Computed values

r2SCANh run on monoclinic Mg7Zn16GeS24 (Pm), spin-restricted finished: heat of formation = -1.15 eV/atom
r2SCAN+rVV10 run on tetragonal Li4CaMg8 (I4/mmm) finished: heat of formation = -0.04 eV/atom
r2SCAN+rVV10 run on Sc2CuSb4 (P-4m2) finished: heat of formation = -0.59 eV/atom
r2SCAN+rVV10 run on fluorite CaF2 finished: heat of formation = -4.29 eV/atom [experimental value: formation enthalpy = -290 kcal/mol (298 K)]